Computed values

Within r²SCAN+rVV10, In16O19F5 (P1, No. 1) is found to have a shear modulus of 43 GPa and a Young's modulus of 116 GPa.
Within r²SCAN+U, Ti5V2O13 (P-1, No. 2) is found to have a shear modulus of 95 GPa and a Young's modulus of 248 GPa.